Calculated properties

PBEsol gives tetragonal UNi₂Si₂ (P4/nmm) an energy of formation of -0.61 eV per atom.

WC gives tetragonal Pb₃CdSSe₃ (P4mm) an energy of formation of -0.55 eV per atom.

OFR2 predicts that monoclinic Cr₃W₆Ta₂ (C2/m) (remark: doubtful: it includes the strain energy of another functional's geometry) has an energy of formation of 0.08 eV per atom.

r2SCAN predicts that orthorhombic Ba₃GeBr₂ (Immm) has an energy of formation of -1.68 eV per atom.

PET-MAD-S 1.6 (machine-learned potential) predicts that orthorhombic Pb₂SnHgTe₄ (Cmmm) has an energy of formation of -0.34 eV per atom.

BLYP gives tetragonal CaCu₆Ge₂ (P4/mmm) (remark: doubtful: it includes the strain energy of another functional's geometry) an energy of formation of -0.11 eV per atom.

r2SCAN predicts that In2CaGe (Fm-3m) has an energy of formation of -0.12 eV per atom.

r2SCAN predicts that VCoGe (Pnma) has an energy of formation of -0.26 eV per atom.

LDA predicts that triclinic Zn₂In₂GaGe (P1̄) (ordered P1̄ structure with 33% unlike-atom pairs) (remark: doubtful: it includes the strain energy of another functional's geometry) has an energy of formation of 0.09 eV per atom.

HSE06 gives HfTiSi4C6 (Cm) (remark: doubtful: it includes the strain energy of another functional's geometry) an energy of formation of -0.16 eV per atom.

HSE06 predicts that tetragonal Ba₂Au₃Pb₄As (P4̄m2) has an energy of formation of -0.46 eV per atom.

MACE-MPA-0 (machine-learned potential) gives Ag2Sb2MnS6 (C2/m) an energy of formation of -0.24 eV per atom.

r2SCAN gives cubic ScSn₂TaO₆ (Fm3̄m) an energy of formation of -2.42 eV per atom.

PBEsol predicts that trigonal GaBP₂ (P3m1) has an energy of formation of -0.16 eV per atom.

HSE06 gives hexagonal Ti₄AlC₂O (P6̄m2) an energy of formation of -1.38 eV per atom.

optPBE-vdW gives Pt2TiTeSe5 (Cm) (remark: doubtful: it relaxed to a cell whose proportions differ from the given one's by over 8%) an energy of formation of -0.54 eV per atom.